{"compound": "RuO4 adsorbed on Mo(110)-(2×1)-O with 0.5 ML O in threefold hollows", "system": "adsorbed without dissociation, 0.89/nm²", "method": "r²SCAN+rVV10", "remark": "partly dissociated, with a bond stretched by over 18%; at best metastable, as a reacted form is lower in r2SCAN+rVV10; a bond of the surface opens", "shortest O(adsorbate)-Mo(surface) bond length [Å]": 2.05, "largest change in Ru-O bond length on adsorption [Å]": 0.391}